{"compound": "ditantalum boride (Ta2B)", "space_group": "No. 140", "system": "element: B, hole: whole", "method": "r²SCAN, with a whole hole", "first-inflection energy of the boron K absorption edge with a full 1s core hole [eV]": 187.8, "position of the first B K-edge XANES peak (full core hole) [eV]": 195.5, "cross-section σ at the first boron K-edge NEXAFS peak with a full 1s hole [Mb]": 3.677, "position of the most intense feature in the boron K-edge spectrum calculated with a full 1s hole [eV]": 195.5}